First-principles data

1. film of Sc$_{4}$C$_{3}$ (100) on AgYTe$_{2}$ (001): r²SCAN+rVV10 interface dipole Δ -0.86 eV
2. Ca$_{4}$AuIn [P2$_{1}$/m, no. 11]: r2SCAN gold electric field gradient (V$_{zz}$) 10.4 ×10²¹ V/m², asymmetry parameter η of the Au EFG tensor 0.04, Au NQCC (absolute value) 137 MHz, highest nuclear quadrupole resonance frequency of gold 68.6 MHz
3. Ag$_{2}$NiCoF$_{7}$ [Imma, no. 74]: HSE06 computed electronic band gap 1.93 eV
4. Ba$_{3}$Ta$_{6}$Si$_{4}$O$_{26}$ [P-62m, no. 189], at a temperature of 600 K: r2SCAN cutoff frequency for 50% of the phonon heat transport 63 cm^-1, cutoff frequency for 90% of the phonon heat transport 542 cm^-1
5. ordered GeTe$_{0.25}$Se$_{0.75}$ [Pmn2$_{1}$, no. 31], holes: HSE06 with spin–orbit coupling peak thermoelectric power factor per relaxation time at 900 K 110 ×10¹⁰ W/(m K² s)
6. AgSe$_{2}$Br$_{6}$ [P-1, no. 2]: r²SCAN+rVV10 shifted to the HSE06 gap α$_{direct}$ at λ = 589 nm 11 per μm
7. CaCoO(AsO$_{4}$) [P2$_{1}$2$_{1}$2$_{1}$, no. 19]: r²SCAN+U largest on-site spin moment (sphere-integrated) 2.82 μ_B, average spin splitting in the highest 1 eV of occupied states 0.011 eV, mean spin splitting ⟨ΔE$_{s}$⟩ of the empty bands (lowest 1 eV) 0.002 eV, min E(other magnetic orders) − min E(altermagnetic orders) 4.8 meV per magnetic atom
8. BaLa$_{2}$CoS$_{5}$ [I4/mcm, no. 140]: r2SCAN in-plane (ab) hole effective mass 2.0 m_e, hole effective mass along c 2.0 m_e
9. gunningite (ZnSO$_{4}$·H$_{2}$O), at a temperature of 300 K: r2SCAN phonon frequency at 90% of cumulative κ$_{lat}$ (grain size 100 nm) 223 cm^-1
10. In$_{0.1875}$Al$_{0.1875}$Ga$_{0.625}$N/In$_{0.375}$Al$_{0.625}$N interface, (0001) orientation, at the in-plane lattice constant of GaN: HSE06 with spin–orbit coupling (remark: the electron barrier from the first layer into the second missed its lab check) conduction band offset of In$_{0.375}$Al$_{0.625}$N with respect to In$_{0.1875}$Al$_{0.1875}$Ga$_{0.625}$N -0.144 eV, computed bandgap of In$_{0.375}$Al$_{0.625}$N 2.882 eV
11. half-Heusler TaFeSb [F-43m]: HSE06 with spin–orbit coupling intrinsic charge-carrier density (n$_{i}$, 900 K) 1.7e+16 per cm³
12. rhombohedral lanthanum aluminate, F dopant on an O site paired with a Hf dopant on an Al site (F$_{O}$–Hf$_{Al}$): HSE06 (remark: shallow levels aren't counted) highest stable charge state q$_{max}$ 2 e, lower limit of the stable charge-state range 1 e
13. MnP4O11 [P21/c], at 300 K: r²SCAN+U Γ$_{4ph}$ as a percentage of Γ$_{total}$ for heat-carrying phonons 12, 100 × κ$_{C}$/(κ$_{P}$ + κ$_{C}$) 38
14. K$_{6}$FeF$_{12}$ [R-3, no. 148]: r²SCAN+U spin splitting between the conduction band edges 3.43 eV, effective mass of a hole (m*$_{h}$) 48 m_e
15. chalcopyrite cadmium silicon arsenide, neutral Si vacancy (V$_{Si}$), Si-rich conditions: r2SCAN (remark: ends as As on Si's site beside a vacancy of As) ΔE$_{f}$ 2.31 eV
16. α-PbO2-type titanium dioxide, Ta dopant on a Ti site (Ta$_{Ti}$), at the allowed chemical potentials that minimize its formation energy: r²SCAN with HSE06 band edges (remark: further charges may be stable) defect formation energy E^f for a mid-gap Fermi level -1.29 eV
17. SrCrVO$_{5}$ [C2/c, no. 15]: r²SCAN with spin–orbit coupling local orbital moment on Cr with [1 0 0.20] as the spin quantisation axis -0.027 μ_B
18. Fe2AuAl [P4mm], 197Au Mössbauer spectrum: r2SCAN Mössbauer quadrupole splitting of gold -1.44 mm/s, gold electric field gradient (V$_{zz}$) -13.6 ×10²¹ V/m², asymmetry parameter η of the Au EFG tensor 0.00
19. normal spinel Mg2TiO4 [Fd-3m], interstitial O, in the growth that favours it most: r²SCAN with HSE06 band edges defect formation energy ΔH$_{D}$,q (q = +2, E$_{F}$ = E$_{V}$) 0.92 eV
20. VPd$_{5}$ [Cmmm, no. 65]: r2SCAN Weiss temperature 219 K
21. ScCo$_{2}$NiB [P4/mmm, no. 123]: r2SCAN Weiss temperature -222 K
22. inverse perovskite Ca$_{3}$SnO, Sn self-interstitial (Sn$_{i}$): HSE06 acceptor level (0/1-) above E$_{v}$ 0.07 eV, acceptor level (0/1-) below E$_{c}$ 0.30 eV, double acceptor level (1-/2-) above E$_{v}$ 0.26 eV, double acceptor level (1-/2-) below E$_{c}$ 0.10 eV
23. MgGeAs$_{2}$ (001) on top of CdSnP$_{2}$ (100), lattice match 3: r²SCAN+rVV10 with HSE06 band edges (remark: not checked against measurements) valence band offset of MgGeAs$_{2}$ with respect to CdSnP$_{2}$ 0.19 eV
24. HfVTe4 [P2/m]: r²SCAN with spin–orbit coupling magnetic anisotropy constant K 0.030 MJ/m³, magneto-crystalline anisotropy energy E$_{MCA}$ 0.033 meV per magnetic atom
25. GaN/In$_{0.125}$Al$_{0.6875}$Ga$_{0.1875}$N interface, (10−10) orientation, at the in-plane lattice constant of ZnO: HSE06 with spin–orbit coupling (remark: the electron barrier from the first layer into the second missed its lab check) computed bandgap of In$_{0.125}$Al$_{0.6875}$Ga$_{0.1875}$N 3.706 eV
26. TaRuPt$_{2}$ [P4/mmm, no. 123]: r2SCAN platinum electric field gradient (V$_{zz}$) 6.53 ×10²¹ V/m², asymmetry parameter η of the Pt EFG tensor 0.35
27. LiAsO3 [C2/c], at 300 K: r2SCAN median speed of the phonons responsible for heat conduction along the hardest heat-flow direction 2.0 km s⁻¹, median relaxation time of heat-carrying phonons along the lowest-κ direction 4.2 ps
28. Mg$_{2}$RuIr$_{5}$B$_{2}$ [P4/mbm, no. 127]: r2SCAN asymmetry parameter η of the B EFG tensor 0.09
29. ordered Na$_{2}$AuAs$_{0.5}$P$_{0.5}$ [Amm2, no. 38]: r²SCAN shifted to the HSE06 gap α$_{direct}$ at λ = 589 nm 23 per μm
30. ZrTaMn$_{2}$Ir$_{2}$Al$_{2}$ [P-4m2, no. 115]: r2SCAN iridium electric field gradient (V$_{zz}$) -1.31 ×10²¹ V/m², asymmetry parameter η of the Ir EFG tensor 0.29, Ir NQCC (absolute value) 25.8 MHz, highest nuclear quadrupole resonance frequency of iridium 13.1 MHz
31. BaV$_{2}$TeO$_{8}$ [P2$_{1}$/c, no. 14], interstitial H (H$_{i}$), at the allowed chemical potentials that minimize its formation energy: r²SCAN with HSE06 band edges defect formation energy ΔH$_{D}$,q (q = 0, E$_{F}$ = E$_{V}$) 0.68 eV
32. Ba3MgPt2O9 [P-3m1]: r2SCAN spin-wave stiffness 529 meV Å², exchange stiffness 2.1 pJ/m